DFT results

Au2Na4CSe in Amm2 / PET-OMAD-S (machine-learned potential) / Voigt–Reuss–Hill shear modulus: 10.11 GPa / aggregate Young's modulus Y (VRH): 27.80 GPa
3C-carborundum / PET-OMAD-S (machine-learned potential) / Voigt–Reuss–Hill shear modulus: 173.5 GPa / aggregate Young's modulus Y (VRH): 409.3 GPa / elastic tensor component C11: 370.3 GPa / elastic tensor component C12: 134.1 GPa / elastic tensor component C44: 224.6 GPa / VRH Poisson's ratio: 0.179; vs experimental value: shear modulus = 168 GPa (β, ZnS type), Young's modulus = 450 GPa (polycrystal, CVD, average of commercial grades), C11 = 395 GPa (3C, single crystal), C12 = 142 GPa (cubic), C44 = 252 GPa (β (zincblende)), Poisson's ratio = 0.14 (3C (β))
AuCu3-type Pd3Y / PET-OMat-S (machine-learned potential) / Voigt–Reuss–Hill shear modulus: 48.01 GPa / aggregate Young's modulus Y (VRH): 127.1 GPa / elastic tensor component C11: 161.8 GPa / elastic tensor component C12: 99.50 GPa / elastic tensor component C44: 64.20 GPa / VRH Poisson's ratio: 0.324
AlGaSe3 in Cm / MACE-MPA-0 (machine-learned potential) / Voigt–Reuss–Hill shear modulus: 16.26 GPa / aggregate Young's modulus Y (VRH): 42.73 GPa / VRH Poisson's ratio: 0.314 / longitudinal sound velocity vl (polycrystalline): 3.548 km s⁻¹ / polycrystalline transverse sound velocity: 1.847 km s⁻¹ / Debye temperature (elastic): 215.6 K
Ga4N3F3 in C2 / PET-MAD-S 1.6 (machine-learned potential) / Voigt–Reuss–Hill shear modulus: 68.26 GPa / aggregate Young's modulus Y (VRH): 177.7 GPa / VRH Poisson's ratio: 0.301 / longitudinal sound velocity vl (polycrystalline): 6.411 km s⁻¹ / polycrystalline transverse sound velocity: 3.418 km s⁻¹ / Debye temperature (elastic): 515.3 K
Mg6WSeO12 in R-3 / PET-OMAD-S (machine-learned potential) / Voigt–Reuss–Hill shear modulus: 75.23 GPa / aggregate Young's modulus Y (VRH): 191.4 GPa / elastic tensor component C11: 246.4 GPa / elastic tensor component C12: 86.14 GPa / elastic tensor component C13: 91.92 GPa / elastic tensor component C33: 226.5 GPa
AlInCu2O4 in P-3m1 / PBE+D3 / Voigt–Reuss–Hill shear modulus: 46.22 GPa / aggregate Young's modulus Y (VRH): 125.0 GPa / elastic tensor component C11: 188.1 GPa / elastic tensor component C12: 79.82 GPa / elastic tensor component C13: 98.18 GPa
Sc3AlN4 in I4/mmm / DFT-PBE / Voigt–Reuss–Hill shear modulus: 154.3 GPa / aggregate Young's modulus Y (VRH): 370.0 GPa / elastic tensor component C11: 366.6 GPa / elastic tensor component C12: 110.0 GPa / elastic tensor component C13: 124.5 GPa
SnGe2TiO8 in Cmm2 / PET-MAD-S 1.6 (machine-learned potential) / Voigt–Reuss–Hill shear modulus: 123.1 GPa / aggregate Young's modulus Y (VRH): 312.3 GPa
GeSc2Te4 in I-4m2 / SevenNet-0 (machine-learned potential) / Voigt–Reuss–Hill shear modulus: 20.18 GPa / aggregate Young's modulus Y (VRH): 51.69 GPa / elastic tensor component C11: 87.42 GPa / elastic tensor component C12: 21.64 GPa / elastic tensor component C13: 13.08 GPa / elastic tensor component C33: 83.73 GPa
Bi2LiKO6 in R3 / MACE-MPA-0 (machine-learned potential) / Voigt–Reuss–Hill shear modulus: 37.14 GPa / aggregate Young's modulus Y (VRH): 93.06 GPa / elastic tensor component C11: 120.7 GPa / elastic tensor component C12: 42.69 GPa / elastic tensor component C13: 33.56 GPa / elastic tensor component C33: 106.3 GPa
KSn2AsBr2 in P-6m2 / rev-vdW-DF2 (remark: doubtful) / Voigt–Reuss–Hill shear modulus: 12.90 GPa / aggregate Young's modulus Y (VRH): 33.94 GPa / elastic tensor component C11: 40.25 GPa / elastic tensor component C12: 23.94 GPa / elastic tensor component C13: 22.68 GPa / elastic tensor component C33: 60.37 GPa